First-principles data

Calculations on a surface Mg atom (bonded to 5 O, and to F of the adsorbate; level with the adsorbate-free surface's top heavy atom) beside reacted F2 (split into 2 × F (on Mg)) on clean MgO(100) (coverage 0.71 × 10¹⁴ cm⁻²) with r2SCAN+rVV10 (remark: other products may be lower) yield a shortest bond length Mg-O of 2.01 Å, a longest bond length Mg-O of 2.33 Å and a bond length Mg-F (to the adsorbate) of 2.16 Å.